r²SCAN+rVV10 predicts that a surface N atom (bonded to 5 Ti, and to In of the adsorbate; 0.1 Å below the adsorbate-free surface's top heavy atom) beside the adsorbed product of the step InMe3 → InMe2* + Me* on clean (100) surface of TiN (areal coverage of 0.86 per square nanometer) (remark: the product may have lower forms) has a d_min(N–Ti) of 2.09 Å, a maximum bond distance r_max(N–Ti) of 2.21 Å and a N–In bond length to the adsorbate of 2.45 Å.